Simulation summary

Mo (space group Im-3m), Au migration by the vacancy mechanism, path: the lowest for long-range travel, on Mo's site, paired with a vacancy of Mo; DFT (PBEsol) (remark: this method missed its lab check); ΔV_m (> 0 if the migration barrier rises under compression): 0.4 Å³; strain derivative of the migration barrier for biaxial strain in the (110) plane (tensile positive), minimum over orientations: -60 meV/%; biaxial strain sensitivity of the activation energy for migration, (110) plane, tension positive, signed maximum over orientations: 60 meV/%; smallest signed change in migration barrier per unit tensile strain over all orientations, uniaxial stress along [100]: -8 meV/%; max. dE_m/dε over orientations (uniaxial stress ∥ [100], tensile ε > 0): 7 meV/%
Zr-substituted perovskite SrTiO3 (4 Zr on Ti sites per 8 formula units), disorder modeled by one quasirandom supercell at zero stress; DFT (PBEsol) (remark: not checked against measurements); excess energy over a mechanical mixture of 0.5 perovskite SrTiO3 and 0.5 perovskite SrZrO3: 86.5 meV per formula unit
1,3-dimethylimidazol-2-ylidene adsorbed on α-cristobalite SiO2(101) with 2.4 OSiMe3 and 2.4 OH per nm², non-dissociative adsorption, θ = 0.61 nm⁻²; r2SCAN+rVV10 (remark: distant slab atoms move, so it may depend on the cell's size; one of several forms of this termination); shortest C-H bond length between adsorbate and surface: 1.56 Å; largest adsorption-induced change in C-N bond length: -0.013 Å
CoSi2 (cobalt disilicide) (space group Fm-3m), unsupported nanowire of diameter 1.01 nm with its axis along [110], made, 24 atoms per unit cell, composition Co8Si16; RPBE on rescaled r2SCAN geometries (remark: not checked against measurements; run without spin, though it may be magnetic); per-atom excess energy E_exc vs. bulk (0 K): 0.506 eV per atom; excess energy normalized by the nominal surface area at 0 K: 1.59 J/m²
InGaZnO4 (amorphous, quench rate = 3 K/ps), O atom (bonded to 2 In and 1 Ga; 2.90 Å from the defect) at interstitial H (charge -1; as H on metal; nearest metals In at 1.9 Å, Zn at 1.9 Å, Zn at 2.5 Å, In at 3.2 Å and In at 3.3 Å); LAK on r2SCAN geometries (remark: such values missed their lab check; a learned potential made the glass; usually not the lowest form at this charge; includes a lasting rearrangement of the glass); ¹⁷O QCC (C_Q): 3.57 MHz
W (110), bare, reaction [C2H3O2]* + Hf(MeCp)2Me(OMe) → Me* + [C2H3O2]Hf(MeCp)2(OMe)* (Hf(MeCp)2Me(OMe) = methoxo(methyl)bis(methylcyclopentadienyl)hafnium) at a full inhibitor layer of acetic acid (bound by AcOH → C2H3O2* + ½ H2; 7.4 per nm²), less one molecule per cell,, supercell area 1.48 nm², p_gas = 10 Pa; transition-state theory on optB88-vdW//r2SCAN+rVV10 (remark: not checked against measurements; from a constrained structure, not a true saddle; with estimated vibrations); log10(k/s⁻¹) from the adsorbed state at 250 °C: -36.6
CH2CCH on Mo/N-terminated β-Mo2N(001); RPBE//rev-vdW-DF2 (remark: the same calculation in rev-vdW-DF2 missed its lab check); formation energy w.r.t. CH4(g) + H2(g): 3.40 eV
LaF3(0001), ligand transfer F* + HCl → Cl* + HF, which hands Cl to a top La atom (originally bonded to 9 F), 1.33 nm² cell; transition-state theory on ωB97M-V//r2SCAN+rVV10 (remark: r2SCAN+rVV10 missed its lab check on barriers; the products lie above the transition state); log10(rate/s⁻¹) per free site, from the gas at 1 Torr and 350 °C: 4.6; common logarithm of the elementary-step rate constant in s⁻¹ at 150 °C, referenced to the adsorbed state: 10.1; common logarithm of the elementary-step rate constant in s⁻¹ at 250 °C, referenced to the adsorbed state: 10.5; common logarithm of the elementary-step rate constant in s⁻¹ at 350 °C, referenced to the adsorbed state: 10.8
amorphous In-Ga-Zn oxide (In:Ga:Zn = 5:1:3), O atom (bonded to 2 In, 1 Ga and 1 Zn; 2.79 Å from the defect) at an O vacancy (charge +2; the missing O was bonded to 2 In and 1 Zn; nearest metals Zn at 2.0 Å, In at 2.4 Å, In at 2.5 Å, In at 3.4 Å and In at 3.5 Å); r2SCAN meta-GGA (remark: not checked against measurements; a learned potential made the glass; without the cell's charged background, about 0.2 eV higher per unit of positive charge; with the core hole its sign may differ); ΔE_B(O 1s, initial state) with respect to the pristine-film O average: 0.72 eV; O 1s binding energy shift in the initial-state approximation, relative to the same atom without the defect: 0.30 eV
hydrogenated a-SiCN containing 39 atom % H (Si36N22C28H54 supercell), reaction Si-H + HBr → Si-Br + H2 of one molecule with one Si-H bond, at one 1.49 Å bond picked as typical, with the attacked Si bonded to 2 H and 2 C, and the leaving H to 1 Si, at the transition state; r2SCAN+rVV10 (remark: the glass is a bond-switching model); net Bader charge of the silicon atom under attack: 2.64 e; Bader effective charge of the departing H atom: -0.21 e; q_Bader(Br of the molecule): -0.64 e; transferred-H Bader charge: 0.12 e
GaF3(01-12) slab at its fivefold-coordinated site, ligand transfer F* + SiCl4 → Cl* + SiFCl3, which hands Cl to a top Ga atom (originally bonded to 5 F), 2.01 nm² slab cell; RPBE//r2SCAN+rVV10 (remark: not checked against measurements); initial-state adsorption energy E_ads (negative values indicate binding): 0.44 eV; ΔE_rxn (separated reactants → separated products): -0.29 eV; energy of the adsorbed products relative to the separated reactants, before desorption: 0.52 eV; desorption energy of the volatile product: -0.81 eV
TiN(001)–amorphous ZrO2–TiN(001) junction, Zr atom (bonded to 5 O at 2.05 to 2.14 Å and 1 N at 2.13 Å; 2.1 Å into the amorphous ZrO2 from the electrode's outer plane) in a stack; PBEsol ΔSCF on r2SCAN geometries (remark: atoms' shifts narrowly missed their lab check; one small model of the interface; the stack has a lower, rebuilt form; a final state screened by an electron from the metal, up to 1 eV under the poorly screened one; the oxide's binding energies are probably too high); Zr 3d core-level shift relative to the free ZrF4 molecule (solid BE from E_F, molecular BE from E_vac): -9.89 eV
uncovered Mo(110) compared with a SiOCH surrogate, methylated amorphous SiO2 carrying 2.8 Si-bound CH3 and 1.4 OH per nm², initial uptake of bis(ethylcyclopentadienyl)ruthenium after the inhibitor ethanol (100 Pa; a full layer wherever it stays), precursor pressure of 10 Pa; transition-state theory on rev-vdW-DF2//r2SCAN+rVV10 (no better than guessing on published processes) (remark: this method missed its lab check on sticking probabilities; first steps on ideal surfaces, not a film's selectivity; one patch of a glass that a learned potential made; the slab may have a lower form; this approach missed its lab check on selectivity; uptake on Mo(110) is rough; uptake on SiOCH is rough); log10(R_Mo(110)/R_SiOCH) for uptake at 250 °C: 6.3; log10(R_Mo(110)/R_SiOCH) for uptake at 350 °C: 4.6
amorphous In-Ga-Zn oxide (In:Ga:Zn = 1:3:6), Zn atom (bonded to 4 O at 1.92 to 2.07 Å), defect-free, quenched sample 4; r2SCAN with semicore states (remark: such values missed their lab check; a learned potential made the glass); C_Q(⁶⁷Zn): 20.2 MHz
amorphous-state AlOF, reaction Al(acac)* + F* + Hacac(g) → Al(acac)2* + HF(g) at a top Al atom (originally bonded to 4 F and 2 O), reconstructed surface, 1.39 nm² cell; ωB97M-V//r2SCAN+rVV10 (remark: not checked against measurements; a state may be metastable; one site of one small amorphous model); energy change on ligand uptake: 0.27 eV
gas-phase ligand-exchange reaction Ta(CH3)3Cl2 + AlH3 → TaH(CH3)2Cl2 + AlH2(CH3); transition-state theory with Eckart tunneling on PW6B95-D3(BJ)//ωB97X-D3(BJ) (remark: not checked against measurements; one step's saddle wasn't found in DFT; overstated, as the saddle lies below the reactants); log₁₀[k_∞(100 °C)/(cm³ molec⁻¹ s⁻¹)]: -9.4; log₁₀[k_∞(200 °C)/(cm³ molec⁻¹ s⁻¹)]: -9.4; log₁₀[k_∞(300 °C)/(cm³ molec⁻¹ s⁻¹)]: -9.6; log₁₀[k_∞(400 °C)/(cm³ molec⁻¹ s⁻¹)]: -10.0
4H-carborundum, point defect Mo_i; DD-RSH-CAM (remark: a lower state may be missing; this method missed its lab check); highest stable defect charge state: 3 e; lowest thermodynamically stable charge state: 0.00 e
decomposition TiBr* ⟶ Ti* + Br* over N/Ti-terminated TiN(100); r2SCAN+rVV10//rev-vdW-DF2 (remark: the same calculation in rev-vdW-DF2 missed its lab check; the top lies below the separated reactants or products); activation energy (E_a) relative to the adsorbed reactant state: 1.03 eV
β-Si3N4(0001) slab carrying 6.0 OH and 6.0 NH surface groups per nm², tricarbonyl(2,3-dimethylbutadiene)ruthenium adsorbed, in-plane cell area 1.50 nm²; optB88-vdW//r2SCAN+rVV10 (remark: not checked against measurements; the slab has a lower form); E_ads of the molecule (negative = bound): -0.79 eV
wurtzite Al0.75Sc0.25N with As on 8.33% of the anion sites, stress-free, one quasi-random Al36Sc12N44As4 cell; DFT-LDA (remark: the same calculation in r2SCAN+rVV10 missed its lab check); ε∞ (E ⊥ c): 5.99; ε_∞,∥: 6.60
reaction TaN* → Ta* + N* on N-terminated ε-TaN(10-11); harmonic transition-state theory on rev-vdW-DF2 (remark: this method missed its lab check on barriers; the barrier may be far too high, as the path may not begin at the reactant's lowest pose); log10 of the forward rate constant in s⁻¹ at 200 °C: -4.7; log10 of the forward rate constant in s⁻¹ at 300 °C: -1.6; log10 of the forward rate constant in s⁻¹ at 400 °C: 0.6; log₁₀(k_−1/s⁻¹), reverse step, per site with θ = 1 for each reacting adsorbate, T = 300 °C: 9.3
gaseous PdMe2(cod), cod: 1,5-cyclooctadiene; PBE0-D3(BJ); dipole moment of the molecule, μ: 4.11 D; HOMO eigenvalue: -5.93 eV; calculated ε_LUMO − ε_HOMO: 5.19 eV; ZPE correction to the electronic energy: 669.9 kJ/mol; absolute entropy at 298 K (standard state): 463 J/(mol K); harmonic wavenumber of the most intense infrared absorption: 3024 cm⁻¹
In-Ga-Zn oxide (amorphous, 3:1:2 metal atomic ratio), O atom (bonded to 3 In and 1 Zn; 3.78 Å from the defect) at an O vacancy holding two H (charge +2; as one H on metal and a hydroxyl; the missing O was bonded to 2 In and 1 Ga; nearest metals Ga at 1.8 Å, In at 2.2 Å, In at 2.4 Å, Ga at 3.4 Å and Zn at 3.5 Å); r2SCAN meta-GGA (remark: such values missed their lab check; a learned potential made the glass; the sign means little, as η is near 1); ¹⁷O QCC (C_Q): -1.50 MHz; η (EFG): 0.96
OSG (SiCOH) with two methyl groups per three Si atoms (modeled as Si27C18O45H54), reaction Si-CH3 + NH3 → Si-NH2 + CH4 of one molecule with one Si-CH3 bond, scissile bond of 1.83 Å chosen to give a low-energy transition structure, attacked Si center bearing 3 O and 1 C, departing C bearing 3 H and 1 Si, angled 110°, 110° and 112° from that bond; transition-state theory on r2SCAN+rVV10 (remark: not checked against measurements; the glass is a bond-switching model; no tunnelling or back reaction); pre-exponential factor including the ZPE term at 25 °C (log10 of the value in s⁻¹): 16.1; log₁₀ k (k in s⁻¹, from the reactant complex, 400 °C): 3.6; lg r at 400 °C (reaction frequency r per bond in s⁻¹, gas uptake equilibrated at 1 bar): -7.6; pre-exponential factor including the ZPE term at 400 °C (log10 of the value in s⁻¹): 14.6; log₁₀ k (k in s⁻¹, from the reactant complex, 900 °C): 7.9; lg r at 900 °C (reaction frequency r per bond in s⁻¹, gas uptake equilibrated at 1 bar): -1.8
electron-impact fragmentation of CHF2CHF2 gas into the cation CHF2CHF⁺ and the atomic anion F⁻, parent molecule: 1,1,2,2-tetrafluoroethane; B2GP-PLYP-D3(BJ)//ωB97X-D3(BJ) (remark: not checked against measurements); E_th (thermochemical, 0 K): 10.91 eV
gas-phase dissociative electron attachment e⁻ + YCl2(OMe) → YCl2 + OCH3⁻; ωB97M-V//ωB97X-D3(BJ) (remark: not checked against measurements); E_th (thermochemical, 0 K): 3.59 eV
H atom elimination from GeH(NH2)3 upon gas-phase electron capture to leave the Ge(NH2)3⁻ anion; ωB97M-V//ωB97X-D3(BJ) (remark: not checked against measurements); E_th (thermochemical, 0 K): 1.88 eV
NiSi2 (nickel disilicide) (space group Fm-3m), freestanding 1.24-nm-thick (111)-oriented thin film, atomic layers: 12, termination: Si on Ni (both surfaces), as-cut outer layer spacing: 0.78 Å, adsorbate: H (ordered, top surface), coverage: 8 atoms/nm²; r2SCAN meta-GGA (remark: this method missed its lab check on elements' work functions); mean work function φ (upper and lower surfaces): 4.65 eV
S adsorbed on clean RuAl(110), coverage 16.0 nm⁻², 1.00 nm² slab cell; RPBE//r2SCAN+rVV10 (remark: a rebuilt layer, which a real surface needn't reach; r2SCAN+rVV10 missed its lab check on level shifts; r2SCAN+rVV10's magnetism here may be an artefact); E_vac − E_F: 5.46 eV; change in work function from the unmodified surface: 0.88 eV
the reaction CH3N(CH2)CHCHN(CH2)CH2* → CH3N(CH)CHCHN(CH2)CH2* + H* on Ni-terminated δ-Ni2Si(100) (axes b < a < c); RPBE//rev-vdW-DF2; activation energy (E_a) relative to the adsorbed reactant state: 1.02 eV
B adatom on Ir(111); transition-state theory on r2SCAN+rVV10 (remark: this method missed its lab check on barriers); hop frequency per pathway in the easiest direction at 25 °C: 890 s⁻¹; hop frequency per pathway in the easiest direction at 100 °C: 94000 s⁻¹; hop frequency per pathway in the easiest direction at 250 °C: 1.9e+07 s⁻¹; hop frequency per pathway in the easiest direction at 400 °C: 3.6e+08 s⁻¹
a-TiO2 (4.1 OH/nm²), reaction O-H* + Ti(NMe2)4 → O-Ti(NMe2)3* + HNMe2 (Ti(NMe2)4 = tetrakis(dimethylamido)titanium) at a full inhibitor layer of aniline (bound by aniline + OH* → C6H6N* + H2O; 2.7 per nm²), supercell area 1.46 nm², p_gas = 10 Pa; transition-state theory on HSE06-D3(BJ)//r2SCAN+rVV10 (remark: not checked against measurements; a surface atom is drawn up, over an unknown barrier; one patch of a glass that a learned potential made; the top may be a constrained point on the way into the layer; with estimated vibrations); common logarithm of the net per-site reaction rate in s⁻¹ at 150 °C, competition from other reactions ignored: 0.1; common logarithm of the net per-site reaction rate in s⁻¹ at 250 °C, competition from other reactions ignored: -1.1; common logarithm of the net per-site reaction rate in s⁻¹ at 350 °C, competition from other reactions ignored: -2.0